DFT results

Within harmonic transition-state theory on r2SCAN+rVV10//rev-vdW-DF2, the decomposition of surface-bound (CH3)2NNH2 to surface-bound CH3N(CH2)NH2 and H on Rh(111) with 7.9 coadsorbed NH per nm² (supercell area of 1.01 nm²) (remark: the same calculation in rev-vdW-DF2 missed its lab check on clean surfaces' barriers; the barrier may be too high, as the path starts above the reactants' lowest state; the slab's lower magnetic state isn't used; may be too fast, as any rise to the separated fragments isn't counted) is found to have a log10 of the forward rate constant in s⁻¹ (200 °C) of 0.8, a log10 of the forward rate constant in s⁻¹ (300 °C) of 2.9, a log10 of the forward rate constant in s⁻¹ (400 °C) of 4.3 and a log10 of the reaction probability per collision from the gas (300 °C, if the layer doesn't block it) of -7.5. the reaction Ir(acac)2* + H* → Ir(acac)* + Hacac* on Ir(100) (Hacac: acetylacetone (enol), acac: acetylacetonate) was studied in harmonic transition-state theory on rev-vdW-DF2 (remark: this method missed its lab check on barriers; the saddle is only one stage's, and another may be higher; the barrier may be far too high, as the path may not begin at the reactant's lowest pose; DFT didn't follow the whole path; the saddle is mainly another motion than the bond's breaking), where its log10 of the forward rate constant in s⁻¹ (200 °C, per site at unit coverages) equals -9.9, its log10 of the forward rate constant in s⁻¹ (300 °C, per site at unit coverages) equals -6.0, its log10 of the forward rate constant in s⁻¹ (400 °C, per site at unit coverages) equals -3.2 and its log10 of the backward rate constant in s⁻¹ (300 °C, per site at unit coverages) equals -6.0.